Computed values

Calculations on La₅Ga₂Sn₅ [C2/m, No. 12] with r2SCAN yield an electrons per atom (filled shells, Ga 4p) of 2.1, a band centre from the Fermi level (filled shells, Ga 4p) of -2.77 eV, an electrons per atom (filled shells, Sn 5s) of 1.3, a band centre from the Fermi level (filled shells, Sn 5s) of -7.23 eV, an electrons per atom (filled shells, Sn 5p) of 2.7 and a band centre from the Fermi level (filled shells, Sn 5p) of -2.04 eV. Calculations on HgPa₂F₉ [P6/mmm, No. 191] with r2SCAN yield an electrons per atom (filled shells, Hg 5d) of 10, a band centre from the valence band top (filled shells, Hg 5d) of -4.53 eV, an electrons per atom (filled shells, Pa 6d) of 1.2, a band centre from the valence band top (filled shells, Pa 6d) of -7.08 eV, an electrons per atom (filled shells, Pa 5f) of 1.4 and a band centre from the valence band top (filled shells, Pa 5f) of -4.07 eV. Calculations on CoInTiSe3 [P21/m] with r2SCAN yield an electrons per atom (filled shells, Co 3d) of 7.7, a band centre from the valence band top (filled shells, Co 3d) of -2.37 eV, an electrons per atom (filled shells, In 5s) of 1.8, a band centre from the valence band top (filled shells, In 5s) of -3.50 eV, an electrons per atom (filled shells, In 5p) of 1.1 and an electrons per atom (filled shells, Ti 3d) of 2.8. Calculations on Au₃AlBi₂ [Pm, No. 6] with r2SCAN yield an electrons per atom (filled shells, Bi 6p) of 3.2 and a band centre from the Fermi level (filled shells, Bi 6p) of -3.27 eV. With r2SCAN, we obtain for VAl28 [I-43m] an electrons per atom (filled shells, V 3d) of 3.9, a band centre from the Fermi level (filled shells, V 3d) of -1.43 eV, an electrons per atom (filled shells, Al 3p) of 2.1 and a band centre from the Fermi level (filled shells, Al 3p) of -4.41 eV. Calculations on orthorhombic AgSCN [Pnnm] with r2SCAN yield an electrons per atom (filled shells, S 3p) of 4.3 and a band centre from the valence band top (filled shells, S 3p) of -3.72 eV. With r2SCAN, we obtain for TiNbWIr [F-43m, No. 216] an electrons per atom (filled shells, Ti 3d) of 2.8, a band centre from the Fermi level (filled shells, Ti 3d) of -2.46 eV, an electrons per atom (filled shells, Nb 4d) of 4.2, a band centre from the Fermi level (filled shells, Nb 4d) of -3.20 eV, an electrons per atom (filled shells, W 5d) of 5.2 and a band centre from the Fermi level (filled shells, W 5d) of -2.26 eV. With r2SCAN, we obtain for Zr2NbBi [P4/mmm] an electrons per atom (filled shells, Bi 6p) of 3.5 and a band centre from the Fermi level (filled shells, Bi 6p) of -3.53 eV. With r2SCAN, we obtain for Y₃O [R-3c, No. 167] an electrons per atom (filled shells, Y 4d) of 1.9, a band centre from the Fermi level (filled shells, Y 4d) of -1.57 eV, an electrons per atom (filled shells, O 2p) of 4.9 and a band centre from the Fermi level (filled shells, O 2p) of -5.80 eV. Calculations on Ti3PdN [Imma] with r2SCAN yield an electrons per atom (filled shells, Ti 3d) of 2.7, a band centre from the Fermi level (filled shells, Ti 3d) of -2.20 eV, an electrons per atom (filled shells, Pd 4d) of 9.1, a band centre from the Fermi level (filled shells, Pd 4d) of -3.88 eV, an electrons per atom (filled shells, N 2p) of 4.2 and a band centre from the Fermi level (filled shells, N 2p) of -5.51 eV. With r2SCAN, we obtain for LiPdAu2O4 [C2/m] an electrons per atom (filled shells, Pd 4d) of 7.9, a band centre from the Fermi level (filled shells, Pd 4d) of -4.13 eV, an electrons per atom (filled shells, Au 5d) of 9.2, a band centre from the Fermi level (filled shells, Au 5d) of -4.01 eV, an electrons per atom (filled shells, O 2p) of 4.9 and a band centre from the Fermi level (filled shells, O 2p) of -3.59 eV. With r2SCAN, we obtain for Sr2AgAu3In4 [P-4m2] an electrons per atom (filled shells, In 5p) of 2.5 and a band centre from the Fermi level (filled shells, In 5p) of -2.64 eV. Calculations on BaZrGe2O7 [C2] with r2SCAN yield an electrons per atom (filled shells, Ge 4p) of 1.0, a band centre from the valence band top (filled shells, Ge 4p) of -3.79 eV, an electrons per atom (filled shells, O 2p) of 5.1 and a band centre from the valence band top (filled shells, O 2p) of -2.02 eV. Calculations on Na₃CeU₂Se₆ [C2/m, No. 12] with r2SCAN+rVV10 yield an electrons per atom (filled shells, Ce 5d) of 1.8, an electrons per atom (filled shells, Ce 4f) of 1.3, a band centre from the valence band top (filled shells, Ce 4f) of -0.44 eV, an electrons per atom (filled shells, U 6d) of 2.0, an electrons per atom (filled shells, U 5f) of 3.1 and a band centre from the valence band top (filled shells, U 5f) of -0.42 eV. Calculations on CaZnSn [Pnma, No. 62] with r2SCAN yield an electrons per atom (filled shells, Zn 3d) of 10, a band centre from the Fermi level (filled shells, Zn 3d) of -7.92 eV, an electrons per atom (filled shells, Sn 5s) of 1.7, a band centre from the Fermi level (filled shells, Sn 5s) of -7.87 eV, an electrons per atom (filled shells, Sn 5p) of 4.2 and a band centre from the Fermi level (filled shells, Sn 5p) of -2.59 eV. Calculations on PbMnIn₄S₈ [R3m, No. 160] with r2SCAN yield an electrons per atom (filled shells, Pb 6s) of 1.9, a band centre from the Fermi level (filled shells, Pb 6s) of -7.45 eV, an electrons per atom (filled shells, Pb 6p) of 1.6, an electrons per atom (filled shells, Mn 3d) of 5.3, a band centre from the Fermi level (filled shells, Mn 3d) of -3.35 eV and an electrons per atom (filled shells, In 5s) of 1.0.